First-principles data

HSE06 run on anatase (TiO2), Zn_Ti defect, charge -1, spin 1/2, about C2v symmetry, nucleus: O with 2 Ti at 2.07 Å and 1 Zn at 2.21 Å, with the most spin (remark: this charge is never the stable one) finished: net p spin on the atom (in its PAW sphere) = 0.715 electrons